Calculated properties

compound, system, method, remark, result
substitutional Mg on the Al site at the Σ5 (210)[001] symmetric tilt grain boundary in L1₂-ordered Al3Sc, area per solute atom of 1.12 nm², r2SCAN meta-GGA, not checked against measurements, energy of the solute at its most stable segregation site minus that on a substitutional site in bulk Al3Sc -0.19 eV
Cl substituting for Al at the coincidence interface of Al3Sc(111) with Ta-terminated WC-type TaN(0001), "substituting for Al 3.6 Å from the interface plane, one solute atom per 0.87 nm², matched at 1:4 surface cells, rotated by 0°, TaN strained by -1.6% and -1.6%", r2SCAN meta-GGA, "not checked against measurements; an idealized interface, with no sites tried inside the TaN", E_seg vs. substitutional solute in bulk Al3Sc (E_seg < 0: segregation favored) -0.42 eV
"Cl_Sc substitutional defect at the coincidence-site interface of Al3Sc(111) and TiN(111), the latter Ti-terminated", "1 solute per 0.87 nm², 1:4 surface unit cell match, twist angle 0°, TiN strain -3.4% and -3.4%", DFT (PBEsol), "not checked against measurements; an idealized interface, with no sites tried inside the TiN", energy of the solute at its most stable segregation site minus that on a substitutional site in bulk Al3Sc -1.89 eV
Si substituting for Al at the coincidence interface of Al3Sc(111) with O-terminated α-quartz SiO2(0001), "one solute atom per 0.87 nm², matched at 3:4 surface cells, rotated by 30°, SiO2 strained by 1.7% and 1.7%", RPBE, "not checked against measurements; an idealized interface, with no sites tried inside the SiO2; the partner has distorted; a lower structure may exist", energy of the solute at its most stable segregation site minus that on a substitutional site in bulk Al3Sc -0.61 eV
P substituting for Al at the coincidence interface of Al3Sc(111) with two sheets of graphene, "interfacial area of 0.87 nm² per solute, 3:16 surface-cell matching, rotated 30°, strains of 1.8% and 1.8% applied to the graphene", r2SCAN+rVV10, "not checked against measurements; an idealized interface, with no sites tried inside the graphene", energy of the solute at its most stable segregation site minus that on a substitutional site in bulk Al3Sc -1.22 eV
silicon substituted for aluminum at the coincidence-site-lattice (CSL) interface of Al3Sc(111) and Ru(0001), "one impurity atom per 0.87 nm², near-coincidence match of 3:13 surface cells, in-plane rotation 16.1°, misfit accommodated by straining the ruthenium 2.7% and 2.7%", r2SCAN meta-GGA, "not checked against measurements; an idealized interface, with no sites tried inside the Ru", energy of the solute at its most stable segregation site minus that on a substitutional site in bulk Al3Sc -0.42 eV